First-principles data

| Formula | Space group | Theory | Result | measured |
|---|---|---|---|---|
| Mn₆Fe₁₇O₃₂ | P2/m | r2SCAN+U | ρ 4.90 g/cm³; formation energy with respect to competing phases 64 meV/atom | - |
| PrEuTiO₄ | P2₁/c | r2SCAN+U | cell volume per atom 13.9 A^3/atom | - |
| CuMg₄O₅ | C2/m | r2SCAN+U | calculated smallest direct band-gap energy E_g,dir 1.68 eV | - |
| Zr₄Mo₃Mn₅ | P6̄m2 | r2SCAN | shear modulus 64 GPa; tensile modulus 161 GPa | - |
| Cd₂Sc₂O₅ | Pmn2₁ | r2SCAN | calculated band gap E_g 2.44 eV | - |
| Pd₂As | Cmc2₁ | r2SCAN+rVV10 | ρ 10.36 g/cm³; crystal binding energy relative to isolated atoms 4.37 eV per atom; DOS at E_F 0.259 per eV per atom | Pd2As (α): density 10.54 g/cm³ (X-ray density) |
| lithium manganate(V) (Li₃MnO₄) | P4̄3m | r2SCAN+U | ΔE_f -1.96 eV per atom | - |
| BaLa₂Ga₂As₄ | P1̄ | r2SCAN | ρ 5.64 g/cm³; formation energy with respect to competing phases 72 meV/atom; crystal binding energy relative to isolated atoms 4.20 eV per atom; DOS at E_F 0.04 per eV per atom | - |
| YRh₃In₂ | P3̄m1 | r2SCAN | cell volume per atom 17.5 A^3/atom | - |
| BaCo₄Pt₂ | P3̄ | r2SCAN | cell volume per atom 17.5 A^3/atom | - |
| copper(II) molybdate-III | - | r2SCAN+U | calculated smallest direct band-gap energy E_g,dir 2.03 eV | - |
| Y₃FeO₆ | Cmc2₁ | r2SCAN+U | maximum on-site magnetic moment 3.73 μ_B; net magnetization 0.44 T; E(lowest non-FM order) − E(FM) 1 meV per magnetic atom | - |